formula & symmetry & case & functional & γ$_{surf}$ [J/m²] \\
\hline
cubic CuAl$_{5}$S$_{8}$ & F$\bar{4}$3m & (110) surface & r2SCAN & 0.67 \\